Calculated properties

reaction of Ta(CH3)2(NH2)Cl2 with NH3 to form Ta(CH3)(NH2)2Cl2 and CH4 in the gas phase by ωB97X-D3(BJ) → r_Ta–N (new bond in product 1) 1.99 Å, Mayer bond order of the first product's new tantalum–nitrogen bond 1.21, Hirshfeld charge of Ta in the first product 0.70 e, length of the new hydrogen–carbon bond in the second reaction product 1.10 Å, Mayer bond order (MBO) of the newly formed H–C bond in the second product 1.00